DFT results

DFT (r2SCAN) run on Al8LaNi4 (I4/mmm) finished: σ_abs/V for a small spherical nanoparticle in water at λ = 400–700 nm = 13 μm²/μm³, σ_abs/V for a small spherical nanoparticle in water at λ = 700–1350 nm = 5.6 μm²/μm³
r²SCAN+rVV10 run on La5CoBi2 (Pbam) finished: σ_abs/V for a small spherical nanoparticle in water at λ = 400–700 nm = 15 μm²/μm³, σ_abs/V for a small spherical nanoparticle in water at λ = 700–1350 nm = 7.5 μm²/μm³
DFT (r2SCAN) run on CaCu8Zn4 (I4/mmm) finished: σ_abs/V for a small spherical nanoparticle in water at λ = 400–700 nm = 19 μm²/μm³, σ_abs/V for a small spherical nanoparticle in water at λ = 700–1350 nm = 2.4 μm²/μm³
DFT (r2SCAN) run on Pd4Se (Fdd2) finished: σ_abs/V for a small spherical nanoparticle in water at λ = 400–700 nm = 17 μm²/μm³, σ_abs/V for a small spherical nanoparticle in water at λ = 700–1350 nm = 4.4 μm²/μm³
DFT (r2SCAN) run on B2Ni7Sr3 (R-3m) finished: σ_abs/V for a small spherical nanoparticle in water at λ = 400–700 nm = 22 μm²/μm³, σ_abs/V for a small spherical nanoparticle in water at λ = 700–1350 nm = 5.4 μm²/μm³
DFT (r2SCAN) run on Ti2Pt3Si4 (Cmce) finished: σ_abs/V for a small spherical nanoparticle in water at λ = 400–700 nm = 12 μm²/μm³, σ_abs/V for a small spherical nanoparticle in water at λ = 700–1350 nm = 3.9 μm²/μm³
DFT (r2SCAN) run on Ca2Rh3AuSn4 (P-4m2) finished: σ_abs/V for a small spherical nanoparticle in water at λ = 400–700 nm = 31 μm²/μm³, σ_abs/V for a small spherical nanoparticle in water at λ = 700–1350 nm = 5.4 μm²/μm³
DFT (r2SCAN) run on S3Y4 (C2/m) finished: σ_abs/V for a small spherical nanoparticle in water at λ = 400–700 nm = 38 μm²/μm³, σ_abs/V for a small spherical nanoparticle in water at λ = 700–1350 nm = 5.8 μm²/μm³